Calculated properties

| Compound | Symmetry | Functional | Result |
|---|---|---|---|
| orthorhombic Ag2 Ba1 S3 Se1 Si1 | Cmc21 | HSE06 | density ρ 4.800 g/cm^3; mean distance to the closest neighbouring atom 2.404 Å; lattice parameter a 9.626 Å; unit-cell parameter b 9.748 Å; c 8.204 Å |
| monoclinic Hg1 Li2 Se3 Si1 Te1 | Cc | MACE-MPA-0 (machine-learned potential) | bulk modulus K 27 GPa |